DFT results

| crystal | space group | theory | ρ_calc [g cm⁻³] | average nearest-neighbor distance ⟨dNN⟩ [Å] | cell parameter a [Å] | lattice constant b [Å] | length of lattice vector c [Å] | average distance from the Sn site to its first coordination shell [Å] |
|---|---|---|---|---|---|---|---|---|
| Sn2NTe | Pmm2 | DFT (PBE) | 6.600 | 2.582 | 3.140 | 3.246 | 9.355 | 2.457 |